Simulation summary

Crystal; Symmetry; Method; Calculated E_gap [eV]
Pt2SeBr2; I-4m2; r²SCAN+rVV10; 0.96
BaCuNbSe4; I-4; DD-r²SCANH with spin-orbit coupling; 2.31
CuRhTeSe3; P21; HSE06; 0.00
tripotassium vanadate; P-1; HSE06; 5.60